Calculated properties

When an As substitutional on S (As_S) in Cs2WSBr5 (I4mm) (on 1 of 4 sublattice sites) is calculated with r2SCAN, the substitution energy is 1.56 eV. When Cd2Hg2ZnSe2S3 (Cm) is calculated with r2SCAN, the volume is 25.7 Å³ per atom. When the (101) surface plane of intermetallic Y5AuCu4 (P4/mmm) (slab thickness = 10.2 Å) is calculated with HSE06, the density of states within about 0.2 eV of the Fermi level is 0.468 states/eV per atom. When a La substitutional on Ba (La_Ba) in intermetallic BaRh2Zn2 (I4/mmm) (on 1 of 5 sublattice sites) is calculated with HSE03, the density of states within about 0.4 eV of the Fermi level is 0.249 states/eV per atom.